optB88-vdW//rev-vdW-DF2 predicts that the reaction CH3CH(CH3)CHC(CH3)CH3* → CH3C(CH3)CHC(CH3)CH3* + H* on Ru(0001) (remark: the same calculation in rev-vdW-DF2 missed its lab check) has an activation barrier from the adsorbed reactant of 0.25 eV and an energy of the transition state relative to the gas-phase reactant of -1.03 eV.